crystal  symmetry  case  method  remark  result
CdHgZn2SeS3  Pm  -  DFT-PBEsol  -  reciprocal of the direction-averaged inverse hole effective mass 0.184 m0; Hill shear modulus 22.03 GPa; aggregate Young's modulus Y (VRH) 59.23 GPa; highest Γ-point phonon frequency of the simulation cell 311.1 cm⁻¹; mixing enthalpy with respect to Pm CdHgZn₂S₄ and Pm CdHgZn₂Se₄ 17.85 meV/atom
In2AlAs3  Imm2  (100) surface, 8.4 Å film  DFT-PBEsol  -  conduction band minimum below the vacuum level 3.99 eV
vanadium molybdenum nitride VMo₃N₄  P6₃/mmc, No. 194  -  DFT-PBEsol  -  mass density 8.643 g/cm3; mean nearest-neighbor separation 2.116 Å; a-axis lattice constant 5.620 Å; length of lattice vector c 5.546 Å; average distance between V and its 6 nearest neighbours 2.099 Å
LiVOS(11-20) surface  R3m, No. 160  slab thickness = 5.9 Å  DFT-PBEsol  doubtful: the cells may differ in a second way, such as a distortion that only some of them made, so their differences needn't come from the stated change  conduction band minimum below the vacuum level 3.51 eV